Computed values

Calculations on substitutional B on the Si site next to substitutional B on the Si site (BSi–BSi) in alpha-quartz silica [No. 154] with HSE06 yield a net spin moment at charge -1 of 1 Bohr magnetons and a net spin moment at charge -2 of 0 Bohr magnetons.